At the CCSD(T)//ωB97X-D3(BJ) level, the gas-phase dissociative ionization e⁻ + SnMe(vinyl) → SnMe⁺ + C2H3 + 2 e⁻ (remark: not checked against measurements) shows a reaction threshold energy from thermochemistry at 0 K of 9.57 eV.

According to PBEsol + harmonic transition-state theory on rescaled r²SCAN geometries and vibrations, Fᵢ migration in TiAlN₂ (I4₁/amd) (at rest F takes a site of N and pushes that atom out, in the slowest direction, within the (001) plane) (remark: not checked against measurements; most of the impurity would be trapped at vacancies, so a measured diffusivity would be lower; reaching this path from the most stable site may cost more) has a log₁₀ D (D in m²/s) at 100 °C of -24.6, a log₁₀ D (D in m²/s) at 400 °C of -16.7, a log₁₀ D (D in m²/s) at 800 °C of -13.0, an activation energy for diffusion from the Arrhenius slope at 400 °C of 1.31 eV and a base-10 logarithm of the Arrhenius prefactor for diffusion in m²/s at 400 °C of -6.9.

At the r²SCAN + Landauer transport level, Ti substituting for Ru at the Σ3 (112)[11̄0] symmetric tilt grain boundary in CsCl-type RuAl (areal solute density 1.15 atoms/nm²) (remark: this method missed its lab check on pure metals' clean boundaries; may not be converged) shows a RA_doped − RA_clean of 0.229 fΩ m², a specific resistance (resistance × area) of 0.884 fΩ m², a mean electron reflectivity of 54.6 % and a Landauer–Büttiker conductance per unit area of 0.6176 ×10¹⁵ S/m².

According to DFT-PBEsol, manganese on a lattice site in Cu (copper) (Fm3̄m) has a local magnetic moment of the Mn defect atom, positive when parallel to the cell's total moment of 3.46 μB.

According to LAK, A15 Nb3Al (Pm-3n) (remark: not checked against measurements; the lattice has imaginary phonons at 295 K in one or more functionals) has a resistivity–mean free path product, constant-λ approximation of 7.38 ×10⁻¹⁶ Ω m².

At the r²SCAN+rVV10 level, a free-standing (112) film of 8 cation layers cut from tetragonal (P42/nmc) HfO2 (indexed on a 3.6 × 3.6 × 5.2 Å cell, with 3 × (O added as a peroxide) on each face per 36 Å² cell) (remark: not checked against measurements; it may have no barrier to the lower form; only metastable) shows a ⟨q_Bader⟩ of cations in cation layer 1 (surface layer = 1, average of both faces) of 2.62 e, a ⟨q_Bader⟩ of cations in cation layer 2 (surface layer = 1, average of both faces) of 2.64 e, a ⟨q_Bader⟩ of cations in cation layer 3 (surface layer = 1, average of both faces) of 2.69 e and a ⟨q_Bader⟩ of cations in cation layer 4 (surface layer = 1, average of both faces) of 2.67 e.

At the transition-state theory on ωB97M-V//r²SCAN+rVV10 level, the reaction O-H* + Hf(NMe2)4 → O-Hf(NMe2)3* + HNMe2 (Hf(NMe2)4 = tetrakis(dimethylamido)hafnium) at a full inhibitor layer of butanoic acid (bound by nPrCOOH + OH* → C4H7O2* + H2O; 3.4 per nm²) on OH-terminated amorphous SiO₂ (4.1 OH nm⁻²) (A = 1.45 nm², P = 10 Pa) (remark: not checked against measurements; an unconfirmed saddle; one patch of a glass that a learned potential made; the slab has a lower form; with estimated vibrations) shows an Arrhenius activation energy Ea with the adsorbed state as initial state, T = 250 °C of 1.12 eV, a log10 k_fwd (k_fwd in s⁻¹, adsorbed reactant) at 250 °C of -0.7, a log kb (base 10, backward reaction, s⁻¹) at 250 °C of 0.6 and a log10 of the probability of reaction per gas-surface collision at 250 °C of -11.5.

At the r²SCAN+rVV10 level, GaEt3 adsorbed on hydroxylated anatase TiO2(001), with 4.7 terminal OH per nm² (molecular adsorbate, areal density 0.78 nm⁻²) (remark: the real surface's reconstruction is left out) shows a minimum Ga-O distance between adsorbate Ga and surface O of 2.17 Å and a largest change in Ga–C bond distance upon adsorption of 0.022 Å.

According to rev-vdW-DF2, the reaction CHC(CF3)O* → CC(CF3)O* + H* on Ir(111) (remark: this method missed its lab check) has an Ea from the adsorbed reactant of 0.60 eV.

At the DFT-r2SCAN level, interstitial oxygen in low-density amorphous InGaZnO₄ (5.53 g/cm³) (charge 0, as a peroxide ion, with O bonded to Zn at 2.05 Å, Zn at 2.05 Å, Zn at 2.35 Å, and O bonded to Zn at 2.14 Å, In at 2.20 Å, In at 2.26 Å) (remark: a learned potential made the glass) shows an O–O bond distance of 1.496 Å, a highest harmonic vibrational frequency of the defect atoms (host fixed) of 863 cm⁻¹ and a mean atoms-in-molecules (AIM) charge of that oxygen of -0.71 e.

According to rev-vdW-DF2, the cyclic fragment cyclo[C(CH₃)(SiCl₃)CHCHCHCH] on the Si-terminated PtSi(011) slab (cell axes b < a < c) (remark: this method missed its lab check) has an adsorption energy (negative values indicate binding) of -1.82 eV and an E_f (vs. CH₄(g), SiH₄(g), HCl(g), H₂(g)) of 2.20 eV.

According to DFT-HSE06, H_i in a-In-Ga-O (In:Ga = 1:5) (mean over samples, EF = Ec, versus ½H₂) (remark: a learned potential made the glass; not checked against measurements) has a formation energy E^f[X^q] of the lowest-energy site, q = +1 of -0.61 eV and a defect formation energy at the lowest-energy site (q = -1, only the hydride counted for q = -1) of 0.43 eV.

According to transition-state theory on optB88-vdW//r²SCAN+rVV10, the reaction OH* + benzotriazole → C6H4N3* + H2O on amorphous Al2O3 with 7.2 OH per nm² (1.11 nm² cell, gas at 10 Pa) (remark: r2SCAN+rVV10 missed its lab check on sticking probabilities; a higher saddle may lie on the way; includes a surface proton's move; one patch of a glass that a learned potential made; other bonds change too; the slab has a lower form) has an Arrhenius activation energy Ea with the adsorbed state as initial state, T = 250 °C of 0.53 eV and a log10 k_fwd (k_fwd in s⁻¹, adsorbed reactant) at 250 °C of 7.2.

At the optB88-vdW//rev-vdW-DF2 level, the dissociation of adsorbed HI into adsorbed H and I on Si-terminated Mo₃Si(110) (remark: the same calculation in rev-vdW-DF2 missed its lab check) shows an Ea from the adsorbed reactant of 0.11 eV and an ETS − E(gas-phase reactant) of -0.44 eV.

According to harmonic transition-state theory on rev-vdW-DF2, the reaction Mo((CH3)3CN)2* → Mo(CH3C(CH2)(CH3)N)((CH3)3CN)* + H* on Mo(321) (remark: this method missed its lab check on barriers) has a 200 °C forward rate constant, log10(k/s⁻¹) of 8.9, a 300 °C forward rate constant, log10(k/s⁻¹) of 9.6, a 400 °C forward rate constant, log10(k/s⁻¹) of 10.1 and a log₁₀(k_−1/s⁻¹), reverse step, per site with θ = 1 for each reacting adsorbate, T = 300 °C of -0.2.

At the ωB97M-V/SMD//B3LYP-D4 level, aqueous-phase Si–Cl bond breaking induced by the HF₂⁻ ion in SiH(SiH₃)₂–Cl (model cluster for halogen-etched silicon) (microsolvated by 3 extra waters, 1 mol/L etchant, associative route) (remark: this method missed its lab check) shows a ΔEel(separated reactants → reactant complex) of -41.0 kJ/mol, an electronic energy of the intermediate adduct with respect to the isolated reactants of -70.5 kJ/mol and an electronic energy of the product complex relative to the isolated reactants of -88.6 kJ/mol.

At the r²SCAN+rVV10 level, the reaction N-H* + RuCp2 → N-Ru(C5H5)* + CpH (RuCp2 = bis(cyclopentadienyl)ruthenium) on β-Si₃N₄(0001) with mixed OH/NH termination (6.0 and 6.0 groups per nm², respectively) (1.50 nm² supercell) (remark: a structure isn't fully relaxed; the slab has a lower form) shows a Ru–N bond length of the newly formed bond in the product of 2.27 Å.

At the RPBE//rev-vdW-DF2 level, CCCC adsorbed on Al/Sc-terminated Al3Sc(111) (remark: the same calculation in rev-vdW-DF2 missed its lab check) shows a ΔE_form (ref. CH₄(g) and H₂(g)) of 8.10 eV.

At the transition-state theory on optB88-vdW//r²SCAN+rVV10 level, the reaction [C3H9OSi]* + Hf(NMe2)4 → NMe2* + [C3H9OSi]Hf(NMe2)3* (Hf(NMe2)4 = tetrakis(dimethylamido)hafnium) at a full inhibitor layer of methoxytrimethylsilane (bound by SiMe3(OMe) → SiC4H11O* + ½ H2; 2.5 per nm²), less one molecule per cell, on clean ruthenium (0001) surface (A = 1.57 nm², P = 10 Pa) (remark: not checked against measurements; from a constrained structure, not a true saddle; the product can fall back, so it assumes a further step that takes 1 s; with estimated vibrations) shows a common logarithm of the net per-site reaction rate in s⁻¹ at 150 °C, competition from other reactions ignored of -9.8, a common logarithm of the net per-site reaction rate in s⁻¹ at 250 °C, competition from other reactions ignored of -11.8 and a common logarithm of the net per-site reaction rate in s⁻¹ at 350 °C, competition from other reactions ignored of -13.1.

At the RPA+rSE@PBEsol//r²SCAN+rVV10 level, PH3 adsorbed on hydroxylated monoclinic ZrO2(-111), with 4.5 bridging OH per nm² (coverage 0.75 per nm², intact) (remark: not checked against measurements) shows an E_ads (negative for stable adsorption) of -0.63 eV.

According to binary-encounter-Bethe (BEB) theory on Hartree-Fock orbitals with an ωB97M-V threshold, gaseous Ge(OH)2 (name: dihydroxogermanium) (remark: not checked against measurements) has a total EI cross section (12 eV) of 0.239 Å², a total EI cross section (15 eV) of 0.782 Å², a total EI cross section (20 eV) of 2.10 Å², a total EI cross section (30 eV) of 4.18 Å², a total EI cross section (50 eV) of 5.98 Å² and a total EI cross section (70 eV) of 6.48 Å².

According to ωB97X-D3(BJ), gaseous ZrHCl (name: chlorohydridozirconium) has a net Hirshfeld charge on the Zr atom of 0.45 e, a net Hirshfeld charge on the H atom of -0.21 e, a net Hirshfeld charge on the Cl atom of -0.24 e, a Hirshfeld spin density on Zr of 1.95, a Hirshfeld spin density on H of 0.01 and a Hirshfeld spin density on Cl of 0.04.

At the B2GP-PLYP-D3(BJ)//ωB97X-D3(BJ) level, gaseous Ru(EtCp) (name: (ethylcyclopentadienyl)ruthenium) (remark: not checked against measurements; a ground state's spin is unsure) shows an electron affinity E(optimized neutral) − E(optimized anion) of 0.50 eV and a VDE of the anion of 0.49 eV.

According to rev-vdW-DF2, N/Ti-terminated TiN(100) with adsorbed TiNI (remark: this method missed its lab check) has a formation energy relative to Ti(s), HI(g), NH₃(g) and H₂(g) of -1.75 eV.